Calculated properties

crystal	symmetry	system	functional	remark	result
Ga<sub>2</sub>SSe	Cm	two-dimensional structure, number of layers: 4	PET-OMat-S+D3(BJ) (machine-learned potential)	-	cleaving energy 0.3 J m⁻²
half-Heusler yttrium platinum bismuth(110) surface	-	9.5 Å thick film	GGA-PBE	-	surface energy γ 1.0 J m⁻²
cubic barium dichloride(110) surface	Fm-3m	15.5 Å thick film	PET-OMAD-S (machine-learned potential)	-	surface energy γ 0.3 J m⁻²
ZnGeBr6	R3	sheet, 3 layers	PBE+D3(BJ)	doubtful	ionization energy 6.9 eV